Compound & Space group & Case & Functional & Calculated energy gap [eV] & expt. \\
\hline
Ag4Li2PbZn & R-3m & -2.4% biaxial strain in the (0001) plane & RPBE+D3+SOC & 0.00 & - \\
MgO6Sn2Zn & R3 & +1.5% biaxial strain in the (0001) plane & PBE0@PBE & 4.34 & - \\
Au3Cu4NiSn4 & Amm2 & - & PBEsol & 0.00 & - \\
sodium iodide & Fm-3m & - & GW (G0W0 from PBE) & 5.64 & band gap 5.9 eV \\